DFT results

| formula | symmetry | system | method | maximum site-projected spin moment [Bohr magnetons] |
|---|---|---|---|---|
| monoclinic CsCrAs2S7 | C2 | in the unit cell of CsCrP2S7 | HISS | 2.950 |